r2SCAN predicts that Os on Si's site in 4H-SiC (P63mc) (on the quasi-cubic site of Si, net spin 2 μB at charge +2 and 1 μB at charge +1) (remark: such barriers missed their lab check, and real ones can be far lower) has a classical capture barrier from the configuration-coordinate curves (hole capture at charge +1) of 0.01 eV and a Marcus capture barrier (hole capture at charge +1) of 0.01 eV. r2SCAN predicts that TiBaO3 (P4mm) (tetragonal perovskite structure, in tension along [001], other stresses relaxed) (remark: in r2SCAN the structure is unstable, or nearly so, even before it's strained; the structure may change to another form before the highest stress) has a transverse strain (perpendicular to the load and to [100], at 12.5% tensile strain) of -2.4 %, a transverse strain (perpendicular to the load and to [100], at 15% tensile strain) of -2.8 %, a transverse strain (perpendicular to the load and to [100], at 17.5% tensile strain) of -3.3 %, a transverse strain (perpendicular to the load and to [100], at 20% tensile strain) of -3.7 %, a transverse strain (perpendicular to the load and to [100], at 22.5% tensile strain) of -4.2 % and a transverse strain (perpendicular to the load and to [100], at 25% tensile strain) of -4.6 %. r2SCAN predicts that the B interstitial in monoclinic HfO2 (P21/c) (charge +1, C1 symmetry, atom: the defect's B, with 2 O and 3 Hf as neighbours) has a single-atom (Einstein) wavenumber (stiffest axis, with all other atoms held) of 917 cm-1, a single-atom (Einstein) wavenumber (middle axis, with all other atoms held) of 846 cm-1 and a single-atom (Einstein) wavenumber (softest axis, with all other atoms held) of 485 cm-1. r2SCAN+rVV10 predicts that one V atom on free-standing pristine monolayer 1H-MoS2 (remark: this method missed its lab check) has a binding energy (at its deepest site, against the free atom, positive if bound) of 2.44 eV, an energy relative to the free atom (at the transition state for passing through) of 0.10 eV, an energy relative to bulk V (at its deepest site) of 2.47 eV and an energy relative to bulk V (at the transition state for passing through) of 5.01 eV. DD-RSH-CAM + a hydrogenic model with r2SCAN's band mass predicts that Ga-site Si in GaInZnO4 (R3m) (remark: the host's gap may be too wide; this method missed its lab check) has a transition level above valence band (+1/0) of 4.44 eV and a transition level below conduction band (+1/0) of 0.03 eV. ωB97X-D3(BJ) gives gaseous SiCl3(O2CH)⁺ (doublet, cation of: trichloro(formato)silane) a zero-point energy of 0.823 eV, a lowest harmonic wavenumber of 43 cm-1 and a highest harmonic wavenumber of 3092 cm-1. r2SCAN-D4//ωB97X-D3(BJ) predicts that gaseous BCl(NEtMe) (name: chloro(ethylmethylamido)boron) (remark: not checked against measurements) has a vertical ionization energy of 7.90 eV, an adiabatic ionization energy of 6.38 eV, a vertical electron affinity of -0.10 eV, an adiabatic electron affinity of 0.34 eV and an anion vertical detachment energy of 0.90 eV. r2SCAN gives the (111)-oriented rocksalt-TiN/fcc-Ir heterointerface with Ti termination on the TiN side (layers listed bottom to top, 13:16 commensurate supercell, up to 0.4% strain, close-packed directions misaligned by 14° between successive crystals) (remark: this method missed its lab check; an idealized interface) a work of adhesion (between the lower TiN and the upper Ir) of 5.87 J/m². r2SCAN predicts that the self-trapped-hole peroxide state (q = +2) in amorphous Ga2O3 (on atoms within a few Å of an O site at the VBM, initial O–Ga bond lengths 1.78, 1.92 and 1.94 Å, EF at the CBM, relative to the pristine film) (remark: a learned potential made the glass; not checked against measurements, and a related check on crystals missed; one site in one model) has a formation energy (charge +2) of 3.99 eV. HSE06 ΔSCF on r2SCAN+rVV10 geometries gives a C atom (bonded to 2 C and N) of intact adsorbed aniline on amorphous Al2O3 surface with F at an areal density of 7.2 atoms/nm² (surface coverage 0.90 nm⁻²) (remark: not checked against measurements; one small patch, and a learned potential made the glass; the surface is metastable, as it has a lower form; a bond of the surface opens) a core-level C 1s binding-energy shift (relative to C bonded to N and 2 C in gaseous aniline) of 0.91 eV. r2SCAN with semicore states predicts that a Ga atom (bonded to 4 O at 1.84 to 1.94 Å) in amorphous gallium-zinc oxide (5:1 Ga:Zn) (undefected host, quenched structure no. 1) (remark: such values missed their lab check; a learned potential made the glass) has a quadrupole coupling C_Q of ⁷¹Ga of -14.4 MHz. ωB97M-V/SMD//B3LYP-D4 gives the intermediate in the aqueous cleavage of the Si-O bond of Si(OH)3-OB(OH)3⁻ (a cluster model of borosilicate glass) by OH⁻ (3 further explicit waters, etchant at 1 mol/L, associative path; at this point: adduct) (remark: continuum solvation is poor at so high a charge) a Si-O Wiberg bond order (bond to the leaving group) of 0.67, an intrinsic atomic orbital charge on the central Si of 1.85 e and an intrinsic atomic orbital charge on the leaving O of -0.90 e. r2SCAN+rVV10 gives the band of the O-H stretch of OH bonded to Si (2 modes per cell) at the reacting site before the step O-H* + SiMe3Cl → O-SiMe3* + HCl on amorphous SiO2 with 4.1 OH per nm² (1.5 nm² cell) (remark: one small patch, and a learned potential made the glass) a mean length of the stretching bonds of 0.960 Å and a Cartesian force constant between the bond's two atoms (along the bond) of 50.7 eV/Å². ωB97M-V/SMD//B3LYP-D4 gives aqueous Si-Sn scission with HF as the etching species (Si(OH)3-SnH3 cluster for SiGeSn) (microsolvated by 3 extra waters, 1 mol/L etchant, associative route) (remark: this method missed its lab check) an electronic energy of the reactant complex relative to the separated reactants of -38.7 kJ/mol, an electronic energy of the first transition state relative to the separated reactants (Si-F forms and H transfer) of -7.1 kJ/mol, an electronic energy of the first intermediate relative to the separated reactants (adduct) of -32.6 kJ/mol, an electronic energy of the second transition state relative to the separated reactants (Si-Sn breaks) of -18.3 kJ/mol, an electronic energy of the second intermediate relative to the separated reactants (with the bond broken and a new group on the center) of -56.9 kJ/mol and an electronic energy of the third transition state relative to the separated reactants (H transfer) of -39.6 kJ/mol. LAK on r2SCAN geometries predicts that a Zn atom (bonded to 4 O at 1.94 to 1.99 Å) (the lower in coupling of 2 such) in In-Ga-Zn oxide (amorphous, 1:1:4 metal atomic ratio) (undefected host, quenched structure no. 3) (remark: such values missed their lab check; a learned potential made the glass; the sign means little, as η is near 1) has a quadrupole coupling C_Q of ⁶⁷Zn of 12.1 MHz. ωB97M-V/SMD//B3LYP-D4 predicts that the third transition state in the aqueous cleavage of the Ta-O bond of TaO(OH)2-OTaO(OH)2 (a cluster model of Ta2O5) by two HF (3 further explicit waters, etchant at 1 mol/L, its parts already together, a path on which the metal first binds the new group; at this point: 2 H transfers) has a Ta-O Wiberg bond order (bond to the leaving group) of 0.66, an intrinsic atomic orbital charge on the central Ta of 1.96 e and an intrinsic atomic orbital charge on the leaving O of -0.81 e. r2SCAN predicts that polar orthorhombic (Pca21) Hf0.5Zr0.5O2 with Y on 3.12% of the cation sites and Ta on 3.12% of the cation sites (σ = 0, Hf15Zr15YTaO64 SQS (one configuration), homogeneous P reversal through Pbcm, O anions traversing the metal planes) (remark: the same calculation in r2SCAN+rVV10 missed its lab check; real films switch at far lower fields) has an intrinsic coercive field from the path's steepest slope (forward) of 17.0 MV/cm and an intrinsic coercive field from the path's steepest slope (backward) of 17.2 MV/cm. transition-state theory on rev-vdW-DF2//r2SCAN+rVV10 gives the reaction RuCpEt(CO)2 → Ru(C5H5)Et(CO)* + CO (RuCpEt(CO)2 = dicarbonyl(cyclopentadienyl)(ethyl)ruthenium) on AlN(0001), with NH2 on three in four of the top Al atoms and NH3 on the rest (1.00 nm² cell, gas at 10 Pa) (remark: this method missed its lab check on sticking probabilities; a lower path may exist; the polar slab has an unscreened field) a log10 of the net rate per site in s⁻¹, ignoring competing reactions (150 °C) of -20.4, a log10 of the net rate per site in s⁻¹, ignoring competing reactions (250 °C) of -16.5, a log10 of the net rate per site in s⁻¹, ignoring competing reactions (350 °C) of -13.9 and a log10 of the net rate per site in s⁻¹, ignoring competing reactions (450 °C) of -11.9. rev-vdW-DF2 gives Ga in place of one Nb atom 4.6 Å below the Nb(110) surface (remark: this method missed its lab check on pure metals) a substitution energy (Ga taken from gaseous GaH3 minus 3/2 H2, Nb returned to solid Nb) of -2.21 eV. ωB97M-V//ωB97X-D3(BJ) (ωB97X-V for some structures) gives the gas-phase oxidative addition MoCp(CO)(NO) + CH3OH → MoH(CH3O)Cp(CO)(NO) (remark: this method missed its lab check on transition metals' reaction enthalpies) a reaction enthalpy at 298 K of -84.5 kJ/mol, a Gibbs energy of reaction at 100 °C and 1 bar of -19.6 kJ/mol, a Gibbs energy of reaction at 200 °C and 1 bar of -2.0 kJ/mol, a Gibbs energy of reaction at 300 °C and 1 bar of 15.5 kJ/mol and a Gibbs energy of reaction at 400 °C and 1 bar of 32.8 kJ/mol. HSE06-D3(BJ)//r2SCAN+rVV10 gives the etch step (*Si)3Si• + IF5(g) → (*Si)3SiF + IF4(g) (the dangling bond taking F from IF5) on Si(111) capped by a monolayer of F, one on each topmost Si (1.15 nm² surface cell) (remark: not checked against measurements) an adsorption energy before reaction (negative if bound) of -0.39 eV, a reaction energy (from the separated reactants to the separated products) of -1.69 eV, a reaction energy (from the separated reactants to the adsorbed products, before desorption) of -1.78 eV and a desorption energy of the gaseous product of 0.09 eV. harmonic transition-state theory on r2SCAN+rVV10//rev-vdW-DF2 gives the reaction CCHC(C)O* → CCC(C)O* + H* on Mo(110) (remark: the same calculation in rev-vdW-DF2 missed its lab check on barriers) a log10 of the forward rate constant in s⁻¹ (200 °C) of 4.1, a log10 of the forward rate constant in s⁻¹ (300 °C) of 5.7, a log10 of the forward rate constant in s⁻¹ (400 °C) of 6.8 and a log10 of the backward rate constant in s⁻¹ (300 °C, per site at unit coverages) of 4.2. B2GP-PLYP-D3(BJ)//ωB97X-D3(BJ) predicts that the gas-phase dissociative ionization e⁻ + SiFClI2 → SiClI2⁺ + F + 2 e⁻ (remark: not checked against measurements) has a thermochemical threshold energy at 0 K of 13.55 eV. a collision-limit estimate on ωB97M-V//PBE0-D3(BJ) predicts that the gas-phase reaction CuCl(SMe2) → CuCl + Me2S (remark: not checked against measurements) has a log10 of an upper bound on the high-pressure rate constant in s⁻¹ (200 °C) of -0.6, a log10 of an upper bound on the high-pressure rate constant in s⁻¹ (300 °C) of 2.5 and a log10 of an upper bound on the high-pressure rate constant in s⁻¹ (400 °C) of 4.7. RPBE//r2SCAN+rVV10 predicts that a neutral S atom on Si's site in Si(001) surface with a 2×1 surface unit cell and Cl termination (2.36 nm² surface cell) (remark: r2SCAN+rVV10 missed its lab check; includes a rearrangement of the surface) has a segregation energy from the ninth atomic layer to the third atomic layer (under a dimer row) (negative if favourable) of -0.17 eV. ωB97X-D3(BJ) predicts that the gas-phase reaction HfCl4 + cyclo[NHSiH2NHSiH2] → Hf(NHSiH2NHSiH2Cl)Cl3 (second reactant: a molecular model of a silazane ring of two Si; surface modeled: silicon nitride) (remark: the new group bends back onto the metal, which a surface may not allow) has a Hirshfeld charge on the Hf in the product of 0.65 e and a Hirshfeld charge on the Si at the reaction site in the product of 0.38 e. harmonic transition-state theory on rev-vdW-DF2 gives the surface step RuO3(OH)* + H* → RuO3* + H2O* on the (0001) face of ruthenium (remark: this method missed its lab check on barriers; a lower path, on which other bonds change too, may exist) a log10 of the forward rate constant in s⁻¹ (200 °C, per site at unit coverages) of -1.8, a log10 of the forward rate constant in s⁻¹ (300 °C, per site at unit coverages) of 1.1, a log10 of the forward rate constant in s⁻¹ (400 °C, per site at unit coverages) of 3.1 and a log10 of the backward rate constant in s⁻¹ (300 °C, per site at unit coverages) of 1.4. rev-vdW-DF2//r2SCAN+rVV10 gives the reaction Ge-H* + Hf(NMe2)4 → Ge-Hf(NMe2)3* + HNMe2 (ligand exchange on a hydrogen-ended surface) on Ge(100)-(2×1), with one H on each dimer atom (1.28 nm² cell) (remark: not checked against measurements) an activation barrier (from the adsorbed state) of 0.22 eV, a transition-state energy (relative to the separated reactants) of -0.39 eV, a reverse barrier (from the adsorbed products) of 0.41 eV and an overall barrier (largest rise from any state to a later one, desorption included) of 0.34 eV. ωB97M-V//PBE0-D3(BJ) gives the gas-phase reaction TaI5 + SiH4 → TaHI4 + SiH3I (remark: not checked against measurements) a reaction enthalpy at 298 K of 17.3 kJ/mol, a Gibbs energy of reaction at 298 K and 1 bar of 8 kJ/mol, a Gibbs energy of reaction at 500 K and 1 bar of 1 kJ/mol and a Gibbs energy of reaction at 700 K and 1 bar of -7 kJ/mol. transition-state theory on r2SCAN+rVV10 gives the reaction C3H9OSi* + H* → C3H10OSi at a full inhibitor layer of (dimethylamino)trimethylsilane (bound by SiMe3(NMe2) + H* → SiC3H9* + C2H7N; 3.0 per nm²) on m-ZrO2(-111) hydroxylated with 4.5 bridging OH nm⁻² (1.33 nm² supercell) (remark: this method missed its lab check on layers' densities and losses; the loss may only thin the layer) a log10 of the net rate per site in s⁻¹, ignoring competing reactions (150 °C) of -4.1, a log10 of the net rate per site in s⁻¹, ignoring competing reactions (250 °C) of 0.2, a log10 of the net rate per site in s⁻¹, ignoring competing reactions (350 °C) of 3.1 and a log10 of the net rate per site in s⁻¹, ignoring competing reactions (450 °C) of 5.2. ωB97M-V//ωB97X-D3(BJ) predicts that gaseous MnI(CO) (name: carbonyliodomanganese) (remark: not checked against measurements; spin-contaminated; not a one-electron transition, so may not be a spectrum's first strong band; probably a little low, as the bonds to iodine come out too short) has a vertical electron affinity of 1.25 eV. r2SCAN+rVV10 predicts that a two-dimensional CuInP2S6 monolayer of the CuInP2S6 type (fixed-cell homogeneous polarization reversal path at a biaxial strain of +2%) (remark: not checked against measurements) has a switching barrier of 276.98 meV per 10-atom cell.